Ge dangling bond (backed by three Ge) with added F near the interface of nitrided GeO2 on Ge(001), in the germanium, 0.9 Å away from interface 1 by HSE (remark: one site in one model; the site was built around H, so may be tight; a lower structure may be missing; not checked against measurements) → binding energy (positive if bound) relative to interstitial F 7.0 Å into the Ge (Fermi level at the VBM of Ge) 1.69 eV, binding energy (positive if bound) relative to interstitial F 7.0 Å into the Ge (Fermi level at mid-gap of Ge) 1.36 eV, binding energy (positive if bound) relative to interstitial F 7.0 Å into the Ge (Fermi level at the CBM of Ge) 0.70 eV